First-principles data

## AgNiRhCl6 (P-31m)
r²SCAN+rVV10 results
net magnetization: 0.22 Bohr magnetons per atom

## Li<sub>2</sub>RhGa (F-43m), +2.4% biaxial strain in the (001) plane, other dimensions held
DFT-PBEsol results
electronic DOS in a window of about ±0.2 eV centered on the Fermi energy: 0.346 states/eV per atom
mean Fermi speed: 7.444 10⁵ m/s
elastic strain energy: 8.608 meV per atom
mean in-plane stress σ<sub>∥</sub> (positive = tensile): 4.198 GPa